1. GeSiO4 (space group C2221): MACE-MPA-0 (machine-learned potential) volume per atom 15.7 Å^3/atom
2. Ge5HfN8 (space group Pm), C substituting for N (site 1 of 8), 1 in 16: r²SCAN (remark: doubtful: it includes the strain energy of another functional's geometry) substitution energy 2.42 eV
3. (100) Ag3Sn surface (space group Pmmn, no. 59), t_film = 7.1 Å: r2SCAN+D3(BJ) electron work function 4.49 eV
4. (110) zinc-blende iron mononitride surface (space group F-43m, no. 216), t_film = 6.0 Å: PET-OMat-S (machine-learned potential) surface energy per unit area 1.37 J/m^2
5. BaZnPF (space group P4/nmm), (100) surface, 8.3 Å film: HSE06@PBE calculated band gap 1.95 eV
6. Y2ScInN4 (space group Cm): GGA-PBE volume per atom 13.6 Å^3/atom
7. cubic perovskite caesium calcium chloride, point defect Cd_{Ca}, substituted fraction x = 1/7: HSE06@PBE calculated largest eigenvalue gap in the neighborhood of the Fermi level 6.537 eV, calculated gap between the highest occupied and lowest unoccupied levels 6.537 eV
8. (001) Nb2HfO6 surface (space group P4_2/mnm, no. 136), t_film = 9.0 Å: GGA-PBEsol (remark: doubtful: the cells may differ in a second way, such as a distortion that only some of them made, so their differences needn't come from the stated change) electron affinity (EA) 3.64 eV
9. zinc-blende germanium carbide: GGA-PBE mass per unit volume 5.715 g cm⁻³, average distance from each atom to its closest neighbor 1.999 Å, avg. distance from Ge to its 4 NNs 1.999 Å, avg. distance from C to its 4 NNs 1.999 Å
10. Ta3Mo2C5 (space group C2/m), Nb substituting for Ta (site 1 of 2), 1 in 9: GGA-PBEsol (remark: doubtful: the cells may differ in a second way, such as a distortion that only some of them made, so their differences needn't come from the stated change) substitution energy 0.00 eV
11. FeSe, As substituting for Se in a sheet, 25% As: LDA (remark: doubtful) electron work function 4.47 eV
12. GeSb2Te4 (GST-124) (space group R-3m, no. 166), point defect Au_{Ge}, substituted fraction x = 1/4: TPSS (remark: doubtful: it includes the strain energy of another functional's geometry) substitution energy 0.05 eV